First-principles data

We ran PBEsol on W at the Rh(111)/Ti(0001) coincidence interface (one solute atom per 1.00 nm², matched at 16:13 surface cells, rotated by 13.9°, Ti strained by 1.6% and 1.6%) (remark: the same calculation in r2SCAN missed its lab check; an idealized interface, with no sites tried inside the Ti; the conductor would break within itself first) and found that its solute-induced change in the work of separation per solute atom in the Rice-Wang model, solute on the Ti side after fracture (negative = embrittling) is 3.29 eV.

We ran r2SCAN on tantalum-doped β-Ga2O3 (C2/m) at a doping level of 9.5×10²⁰ cm⁻³ (2.5% of the gallium sites) (periodic array of neutral dopants, site beside 6 O, at the undoped r2SCAN lattice, site symmetry m, no spin-orbit coupling) (remark: the same calculation in HSE06 missed its lab check) and found that its theoretical band gap change of the undoped host at the same electron concentration in a jellium background is -0.012 eV, its shift of the absorption edge to higher energy in the dopant-free host with the same number of extra electrons in jellium is 1.039 eV, its optical effective mass m*_opt of the dopant-free host with as many extra electrons and a uniform neutralizing background is 0.425 m0 and its bare plasma energy of the jellium-doped host at the same electron density is 1.76 eV.